Computed values

gas-phase dissociative ionization e⁻ + Si(tBu)Cl3 → Si(tBu)Cl2⁺ + Cl + 2 e⁻ by B2GP-PLYP-D3(BJ)//ωB97X-D3(BJ) (remark: not checked against measurements) -> thermochemical threshold at 0 K 11.72 eV
isolated neutral F–Ne atom pair, lowest-energy state found, with respect to the isolated atoms by scalar-relativistic LDA (remark: not checked against measurements) -> E_int at R = 1.3 Å 4.783 eV, E_int at R = 1.4 Å 2.665 eV, E_int at R = 1.5 Å 1.404 eV, E_int at R = 1.6 Å 0.673 eV, E_int at R = 1.8 Å 0.045 eV, E_int at R = 2 Å -0.106 eV
gas-phase dissociation SeMe(iPr)⁻ (in loosely held pieces) → SeMe⁻ + iPr by ωB97M-V//ωB97X-D3(BJ) (remark: not checked against measurements; the ion is at best metastable) -> ΔE_diss(0 K) 0.24 eV
clean (0001) surface of ruthenium, reaction [C2H3O2]* + MoCl5 → Cl* + [C2H3O2]MoCl4* at a full inhibitor layer of acetic acid (bound by AcOH → C2H3O2* + ½ H2; 7.6 per nm²), less one molecule per cell,, surface cell area 1.57 nm², p = 10 Pa by transition-state theory on optB88-vdW//r2SCAN+rVV10 (remark: not checked against measurements; from a constrained structure, not a true saddle; the adsorbed precursor is ionized, so this holds only at about one per cell; the product can fall back, so it assumes a further step that takes 1 s; the top may be a constrained point on the way into the layer; with estimated vibrations) -> log10(r_net / s⁻¹) per site at 250 °C, competing reactions neglected 1.5, log10(r_net / s⁻¹) per site at 400 °C, competing reactions neglected 0.2, log10(r_net / s⁻¹) per site at 550 °C, competing reactions neglected -2.4
the gas-phase reaction Al(CH3)ClF → AlF + CH3Cl by CCSD(T)//PBE0-D3(BJ) (remark: not checked against measurements) -> ΔH_rxn at 298 K 284.3 kJ/mol
Ti(OiPr)4 adsorbed on β-Si3N4(0001) with 6.0 OH and 6.0 NH per nm², coverage 0.67 per nm², intact by HSE06-D3//r2SCAN+rVV10 (remark: not checked against measurements; the surface is metastable, as it has a lower form) -> electronic adsorption energy ΔE_ads, exothermic negative -1.38 eV
a-GaZnO (Ga:Zn = 1:2), O atom (neighbours Ga at 1.86 Å (which has 3 O), Zn at 1.98 Å (4 O), Zn at 2.08 Å (4 O), Zn at 2.17 Å (4 O); 3.55 Å from the defect) at an O vacancy holding one H (charge 0; as H on metal; the missing O was bonded to 4 Zn; nearest metals Zn at 1.7 Å, Zn at 2.0 Å, Zn at 2.3 Å, Zn at 2.7 Å and Zn at 3.2 Å) by DFT-r2SCAN (remark: not checked against measurements; a learned potential made the glass; it may ionize in a larger cell; this form is never the stable one in HSE06) -> isotropic ¹⁷O hyperfine constant a_iso -53.8 MHz, smallest-magnitude ¹⁷O A-tensor principal component -41.6 MHz, ¹⁷O HFC tensor principal value of intermediate magnitude -41.7 MHz, principal ¹⁷O hyperfine coupling constant of largest magnitude -78.0 MHz
dissociative electron ionisation of an isolated MoHCl3 molecule into MoCl3⁺, atomic hydrogen and 2 outgoing electrons by ωB97M-V//ωB97X-D3(BJ) (remark: not checked against measurements) -> thermochemical threshold at 0 K 11.46 eV
Ni(CH3CH(CH2)NC(CH3)NCH(CH3)CH3)(iPr-amd) adsorbed on Al/Ni-terminated NiAl(110), iPr-amd: N,N'-diisopropylacetamidinate by rev-vdW-DF2 -> minimum Ni(ads)-Ni(surf) bond distance 2.49 Å, shortest Ni–Al bond length between adsorbate and surface 2.60 Å, shortest C–Al bond length between adsorbate and surface 2.13 Å, shortest C–Ni bond length between adsorbate and surface 2.28 Å, shortest N–Al bond length between adsorbate and surface 1.98 Å, longest C–C bond in the adsorbed species 1.54 Å
one Ni-for-Si substitution 4.5 Å deep in CoSi2(111) with Si termination by rev-vdW-DF2 -> height of the nickel atom over the uppermost atoms of the pristine surface -4.53 Å, Ni off-centering distance 0.00 Å, nearest-neighbor Ni–Co distance 2.32 Å, nearest-neighbor Ni–Si distance 2.66 Å, q_Bader(Ni) -0.02 e, greatest distance moved by a host atom 0.03 Å
4H-SiC [P63mc], Cr dopant on a Si site, 4H polytype, charge -2, spin 2, on the quasi-cubic site of Si, about C3v symmetry, nucleus: Si with 4 C at 1.83 to 1.91 Å, 3.07 Å from the atom with the most spin, mean of 3 alike by r2SCAN on HSE06 geometries (remark: the isotropic part lacks core polarization) -> isotropic ²⁹Si hyperfine parameter A_iso -6.75 MHz, anisotropic ²⁹Si hyperfine constant b (A∥ = a + 2b) -0.66 MHz
amorphous In-Ga-Zn oxide (In:Ga:Zn = 2:1:1), Zn atom (bonded to 4 O; 2.65 Å from the defect) at an O vacancy holding one H (charge -1; as H on metal; the missing O was bonded to 1 Ga and 2 Zn; nearest metals Zn at 1.6 Å, Ga at 1.6 Å, Zn at 2.2 Å, Zn at 2.6 Å and In at 3.3 Å) by DFT-r2SCAN (remark: such values missed their lab check; a learned potential made the glass; the structure isn't a minimum in HSE06; it may ionize in a larger cell; metals trap two of the electrons, and in HSE06 such forms are almost never as stable as charge +1) -> nuclear quadrupole coupling constant C_Q of ⁶⁷Zn 39.8 MHz, EFG asymmetry parameter η 0.70
interstitial H in amorphous In-Ga-Zn oxide (In:Ga:Zn = 3:1:2), 168-atom sample no. 4 by HSE06 (relaxed in HSE06) (remark: a learned potential made the glass; not checked against measurements; the RPA puts such levels lower in energy) -> E_c − E(+1/-1) between the ground-state sites of the two charge states (q = -1: hydride only) -1.10 eV, E_C − ε(+1/-1) with each charge state at its lowest-energy site -0.70 eV
a-SiO2 surface terminated by 4.1 Si-CH3 nm⁻², reaction RuO4 → RuO4* (with its Ru=O added across a bond of the surface's Si, which opens), surface cell area 1.45 nm², p = 10 Pa by transition-state theory on rev-vdW-DF2//r2SCAN+rVV10 (remark: this method missed its lab check on sticking probabilities; a lower, reacted state exists; may include the release of crowding strain; one patch of a glass that a learned potential made; the product can fall back, so it assumes a further step that takes 1 s; the slab may have a lower form; with estimated vibrations) -> log10(r_net / s⁻¹) per site at 150 °C, competing reactions neglected -20.1, log10(r_net / s⁻¹) per site at 250 °C, competing reactions neglected -18.6, log10(r_net / s⁻¹) per site at 350 °C, competing reactions neglected -17.6, log10(r_net / s⁻¹) per site at 450 °C, competing reactions neglected -16.9
non-crystalline In–Ga–Zn oxide with [In]:[Ga]:[Zn] = 2:2:1, In atom (bonded to 6 O at 2.05 to 2.41 Å), defect-free quenched configuration #8 by r2SCAN with semicore states (remark: such values missed their lab check, which had only other elements; a learned potential made the glass) -> indium-115 quadrupolar coupling C_Q -271 MHz
P42/nmc tetragonal HfO2 containing 6.25% lanthanum and 6.25% tantalum on the metal sites, ε_xx = ε_yy = -2% referred to the polar phase's (001) plane, this phase's own lowest-energy orientation, one SQS realization, Hf28La2Ta2O64 by r2SCAN+rVV10 (remark: the tetragonal cell is distorted, and is tetragonal only on average) -> density 10.246 g/cm3, effective frequency of the polar phonons 250 cm-1
the aqueous cleavage of the Si-Sn bond of SiH2(OH)-SnH3 (a cluster model of SiGeSn) by HF, 3 further explicit waters, etchant at 1 mol/L, associative path by PBE0-D3(BJ)/SMD//B3LYP-D4 (remark: this method missed its lab check; in ωB97M-V/SMD it lies below a neighboring minimum, so is no barrier from that side) -> free energy of TS1 with respect to the isolated reactants at 25 °C (Si–F formation with 2 H transfers) 53.0 kJ/mol, relative Gibbs energy of TS2 (2 H transfers, 25 °C, separated reactants = 0) 50.5 kJ/mol
a regular O atom near the interface of amorphous HfO2 on amorphous InGa3Zn2O8, 2.0 Å into the amorphous HfO2 from interface 2, total charge +1, reaction: O-H → H on another O, sought towards the channel's middle by DFT-HSE06 (remark: one path at one site in one model; not checked against measurements) -> E_a (forward) 1.02 eV, reverse barrier 0.53 eV, energy of the final state relative to the initial state 0.49 eV
Al(CH3)BrCl* → Al(CH3)Br* + Cl* on the Al-terminated Al3Ta(110) surface by r2SCAN+rVV10//rev-vdW-DF2 (remark: this method puts whole depositions too far uphill) -> ΔE of reaction with adsorbates at infinite separation 0.52 eV
SrNiGe [Pnma], r2SCAN structure, axes b < a < c by LAK -> areal ballistic conductance for transport normal to the (001) plane 0.284 ×10¹⁵ S/m², areal ballistic conductance for transport normal to the (100) plane 0.186 ×10¹⁵ S/m², areal ballistic conductance for transport normal to the (010) plane 0.308 ×10¹⁵ S/m², areal ballistic conductance for transport normal to the (110) plane 0.291 ×10¹⁵ S/m², areal ballistic conductance for transport normal to the (101) plane 0.191 ×10¹⁵ S/m², areal ballistic conductance for transport normal to the (011) plane 0.332 ×10¹⁵ S/m²
gas-phase dissociative ionization e⁻ + Sb(NMe2)3 → Sb(NMe2)2⁺ + NMe2 + 2 e⁻ by PBE0-D3(BJ)//ωB97X-D3(BJ) (remark: not checked against measurements) -> thermochemical threshold at 0 K 8.21 eV
Al(acac) adsorbed on Cu(111), acac: acetylacetonate by rev-vdW-DF2 -> shortest Al–Cu bond length between adsorbate and surface 2.40 Å, longest C–C bond in the adsorbed species 1.49 Å, Al–O bond length in the adsorbate 1.83 Å, C–O bond length in the adsorbate 1.30 Å
wurtzite AlN co-doped with Ca (8.33% of cation sites) and Zr (8.33% of cation sites), 0 GPa, Al40Ca4Zr4N48 quasirandom supercell, single configuration by r2SCAN+rVV10 (remark: this method missed its lab check) -> high-frequency relative permittivity ε_∞ perpendicular to c 4.68, ε_∞ parallel to c 4.90
an adlayer of Me-amd on Al-terminated θ-CuAl2(001), 1.83 nm² cell, Me-amd: N,N'-dimethylacetamidinate by rev-vdW-DF2 -> Φ at 3.8 adsorbates per nm² 1.83 eV, mean net charge per adsorbate from Bader analysis, coverage 3.8 per nm² -1.01 e